Calculated properties

Hf3Si2 (space group P4/mbm), -2% biaxial strain parallel to (110) by DFT (PBEsol) -> lowest optical phonon at the zone centre (negative if imaginary) 101.1 cm⁻¹
A15 Zr3Au (space group Pm-3n) by r2SCAN meta-GGA -> formation energy -0.38 eV per atom
NaK2Br3 (space group I4/mmm) by DFT-LDA (remark: without LO-TO splitting) -> highest zone-center phonon frequency 163 cm⁻¹
PtSi2 (space group Fm-3m) by r2SCAN meta-GGA -> formation energy -0.43 eV per atom
tantalum monoxide (TaO) (space group Fm-3m) by RPA@r2SCAN -> formation energy -1.03 eV per atom
Mg3SSe2 (space group Immm) by r2SCAN meta-GGA -> volume 19.4 Å³ per atom
SrRhGeSi2 (space group I4mm) by DFT (PBEsol) -> volume 18.4 Å³ per atom
Ba2ZrFeO6 (space group Fm-3m) by DFT (PBEsol) (remark: doubtful) -> formation energy -2.69 eV per atom
NbRu2Pt (space group C2/m) by WC -> volume 14.7 Å³ per atom
Nb3Ir (space group Pm-3n) by HSE06 hybrid DFT -> density of states within about 0.4 eV of the Fermi level 0.501 states/eV per atom, highest zone-centre vibration of the computed cell 333.4 cm⁻¹
CuAgCdSnS2Te2 (space group C2) by DFT (PBEsol) -> formation energy -0.25 eV per atom
B4PAsSb2 (space group Pmm2) by DFT (PBEsol) -> volume 15.1 Å³ per atom
AgBiF4 (space group I4_1/amd), +2.4% biaxial strain in (001), no Poisson relaxation by r2SCAN meta-GGA -> energy relative to the unstrained cell 9.024 meV/atom, mean in-plane stress, positive in tension 3.756 GPa
Ba2SrPbTe4 (space group P2/m) by vdW-DF3-opt1 -> theoretical band gap 1.76 eV
Ir4As4TeSe3 (space group R3) by HSE06 hybrid DFT -> volume 18.0 Å³ per atom
ZnInAlSe3S (space group P1) by HSE06 hybrid DFT -> mean distance from Se to its 3 nearest neighbours 2.491 Å
TaVSn (space group Imma) by r2SCAN+SOC -> formation energy 0.12 eV per atom
MgBe2ZnS4 (space group P-42m) by DFT-LDA (remark: without LO-TO splitting) -> highest zone-center phonon frequency 571 cm⁻¹
Li4RaSb2 (space group R-3m) by r2SCAN meta-GGA (remark: without LO-TO splitting) -> highest zone-center phonon frequency 357 cm⁻¹
ZrNbGe2Sb2 (space group P4mm), -2% biaxial strain parallel to (001) by rev-vdW-DF2 -> volume 20.2 Å³ per atom
FeSi2 (space group Fm-3m), +1% biaxial strain in the (111) plane, other dimensions held by DFT (PBEsol) -> theoretical band gap 0.00 eV [measured: unstrained FeSi2 (Cmce): band gap 0.88 eV (thermal gap, extrapolated to 0 K, intrinsic resistivity)]
VTa4TiC6 (space group P-3m1) by HSE06 hybrid DFT -> theoretical band gap 0.00 eV
B3N2As (space group I-4m2), +1.5% strain applied along the [110] axis by GFN1-xTB (tight binding) -> energy relative to the unstrained cell 2.382 meV/atom, uniaxial stress, positive in tension 6.199 GPa
TaNb2Au6In3 (space group Cmmm) by PET-OMAD-S (machine-learned potential) -> volume 18.1 Å³ per atom
Ni2TiAl (space group Fm-3m) by DFT (PBEsol) -> lowest optical phonon at the zone centre (negative if imaginary) 116.2 cm⁻¹
orthorhombic antimony selenide (space group Pnma) by evGW0@r2SCAN -> theoretical smallest direct gap 1.440 eV [measured: smallest direct gap 1.17 eV (orthorhombic, 298 K)]
C3Ge2Si (space group Imm2) by PET-MAD-S 1.6 (machine-learned potential) -> volume 11.7 Å³ per atom
HfSnS4 (space group P3m1), -1.5% biaxial strain in the (0001) plane by mBEEF -> theoretical smallest direct gap 2.137 eV
ZnAl2O4 spinel (space group Fd-3m), -0.75% uniaxial strain along [110] by PET-OMAD-S (machine-learned potential) -> lowest optical phonon at the zone centre (negative if imaginary) 182.5 cm⁻¹
SnGeSi4 (space group I-4m2) by DFT (PBEsol) -> formation energy 0.08 eV per atom
BaMnGa2Ge (space group P4/mmm) by DFT (PBEsol) (remark: without LO-TO splitting) -> highest zone-center phonon frequency 349 cm⁻¹
AuAg (space group I4_1/amd) by r2SCAN+SOC -> density of states within about 0.2 eV of the Fermi level 0.270 states/eV per atom, mean Fermi velocity 11.85 10⁵ m/s